compound & case & method & remark & recoil ejection threshold [eV] & ratio of threshold recoil energy to frozen-atom removal energy \\
\hline
bare a-Al2O3 surface & recoil ejection of O from the surface, O atom 0.71 Å below the topmost atom, with 3 O-Al bonds to the surface, recoil along the outward surface normal, 1.11 nm² cell, 0 K & r2SCAN molecular dynamics & not checked against measurements; a learned potential made the glass & 11.9 & 1.29 \\
clean Ge(100)-p(2×2) buckled-dimer surface after addition of 3.1 F atoms per nm² & recoil ejection of GeF from the surface, entire GeF fragment knocked perpendicularly away from the surface, initially held by 3 Ge–Ge bonds with its Ge atom 1.67 Å lower than the highest atom, lateral cell area 1.28 nm², 0 K & r2SCAN molecular dynamics & this method missed its lab check on differences between elements' cohesive energies; a weaker kick sends it skimming sideways, and might free it in the end; the threshold for a recoil of one of its atoms alone could be quite different & 5.52 & 1.21 \\
initially bare MgO(100), then modified (O replaced by 2 Cl: 0.7 per nm²) & recoil ejection of Cl from the surface, kick along the outward normal to the Cl atom, which has 2 Cl-Mg bonds to the surface and is outermost, 1.41 nm² cell at 0 K & r2SCAN molecular dynamics & not checked against measurements; it probably comes clear as an ion, and the cost of making it neutral is counted & 5.19 & 0.96 \\
α-quartz SiO2(0001) with 9.7 geminal silanols per nm², then modified (added HCl: 4.2 per nm²) & recoil ejection of HCl from the surface, kick along the outward normal to the group HCl as a whole, which has no covalent bonds to the surface and whose H lies 0.93 Å below the highest atom, 1.44 nm² cell at 0 K & r2SCAN molecular dynamics & not checked against measurements; may be off, as the trajectory didn't conserve energy well; the threshold for a recoil of one of its atoms alone could be quite different & 0.363 & 1.09 \\